When MgSc2Ge2 (101) [P4/mbm] (12.0 Å thick layer) is calculated with HSE06, the density of states within about 0.2 eV of the Fermi level is 0.318 states/eV per atom.
We ran r2SCAN on Ag2ClF2 (001) [Fddd] (9.5 Å thick layer) and found that its density of states within about 0.2 eV of the Fermi level is 0.609 states/eV per atom.
We ran PBEsol on CaPdBi (110) [F-43m] (9.5 Å thick layer) and found that its density of states within about 0.2 eV of the Fermi level is 0.662 states/eV per atom.
We ran r²SCAN+D3(BJ) on Lu2PbCl2 [R-3m] and found that its density of states within about 0.2 eV of the Fermi level is 0.116 states/eV per atom.
When La5Ga4Al (101) [P4/mmm] (10.9 Å thick layer) is calculated with r²SCAN+SOC, the density of states within about 0.2 eV of the Fermi level is 0.694 states/eV per atom.
We ran PBEsol on Y6PdCu5 (010) [Cmmm] (7.3 Å thick layer) and found that its density of states within about 0.2 eV of the Fermi level is 0.891 states/eV per atom.
We ran LDA on CsVSSe2 [P-1] and found that its density of states within about 0.2 eV of the Fermi level is 0.342 states/eV per atom, its spin polarisation near the Fermi level is -27.99 % and its largest spin moment on one atom is 0.865 μB.
We ran PBEsol on Y3Ag2Al (110) [P4/mmm] (7.5 Å thick layer) and found that its density of states within about 0.2 eV of the Fermi level is 1.100 states/eV per atom.
When CaZnGe (10-10) [P-62m] (6.0 Å thick layer) is calculated with r2SCAN, the density of states within about 0.2 eV of the Fermi level is 0.696 states/eV per atom.
We ran r2SCAN on MnFeB3 (001) [Cmcm] (7.4 Å thick layer) and found that its density of states within about 0.2 eV of the Fermi level is 0.366 states/eV per atom, its spin polarisation near the Fermi level is -41.14 % and its largest spin moment on one atom is 2.904 μB.
We ran MVS on CrPd4 (110) [I4/m] (12.9 Å thick layer) (remark: not the ground state) and found that its density of states within about 0.2 eV of the Fermi level is 1.287 states/eV per atom, its spin polarisation near the Fermi level is 76.36 % and its largest spin moment on one atom is 3.619 μB.
When a two-dimensional (2D) nanosheet of PdTaF6 [C2/m] (thickness 1 layer) is calculated with LDA, the density of states within about 0.2 eV of the Fermi level is 0.631 states/eV per atom.
When MnFe3Co2 [Cmmm] is calculated with PBEsol, the density of states within about 0.2 eV of the Fermi level is 0.784 states/eV per atom, the spin polarisation near the Fermi level is 48.30 %, the shear modulus (Hill average) is 108.2 GPa, the Young's modulus (Hill average) is 279.5 GPa, the largest spin moment on one atom is 2.664 μB and the Poisson's ratio (Hill average) is 0.292.
We ran r2SCAN on a two-dimensional (2D) nanosheet of ScIBr [P2_1/m] (3L) (remark: doubtful: the cells may differ in a second way, such as a distortion that only some of them made, so their differences needn't come from the stated change) and found that its density of states within about 0.2 eV of the Fermi level is 0.702 states/eV per atom.
When Mo2PtC [P-3m1] is calculated with r²SCAN+SOC, the density of states within about 0.2 eV of the Fermi level is 0.715 states/eV per atom and the mean Fermi velocity is 4.208 10⁵ m/s.
We ran TM on AuIn3 [Pmmn] (remark: doubtful) and found that its density of states within about 0.2 eV of the Fermi level is 0.411 states/eV per atom.
When NiCu5 (100) [C2/m] (7.5 Å thick layer) is calculated with PBEsol, the density of states within about 0.2 eV of the Fermi level is 0.486 states/eV per atom.
We ran r2SCAN on VIr3In2 (101) [P4/mmm] (11.2 Å thick layer) and found that its density of states within about 0.2 eV of the Fermi level is 0.579 states/eV per atom.
We ran HSE06 on MoIr (110) [P4/mmm] (3.9 Å thick layer) (remark: doubtful) and found that its density of states within about 0.2 eV of the Fermi level is 0.743 states/eV per atom.
We ran r²SCAN+SOC on Mg6RhAg2 (10-10) [P-3m1] (8.0 Å thick layer) (remark: doubtful) and found that its density of states within about 0.2 eV of the Fermi level is 0.454 states/eV per atom.
When HfMo2N3 (10-10) [P6_322] (8.7 Å thick layer) is calculated with r²SCAN+SOC, the density of states within about 0.2 eV of the Fermi level is 0.458 states/eV per atom.
We ran PBEsol+SOC on a film with its surfaces parallel to the (10-10) planes of La2Ir (≈11 Å thick, La → Ce substitution at the outermost La sites) and found that its density of states within about 0.2 eV of the Fermi level is 2.674 states/eV per atom, its largest spin moment on one atom is 0.788 μB and its largest orbital moment on one atom, in size is 1.032 μB.
We ran HSE06 on a film with its surfaces parallel to the (11-20) planes of BaCu2Al (thickness: approx. 13 Å, indexing: ordered cell) (remark: doubtful) and found that its density of states within about 0.2 eV of the Fermi level is 0.603 states/eV per atom.
When WPd5Cu4 (110) [P4/mmm] (7.9 Å thick layer) is calculated with PBEsol, the density of states within about 0.2 eV of the Fermi level is 0.755 states/eV per atom.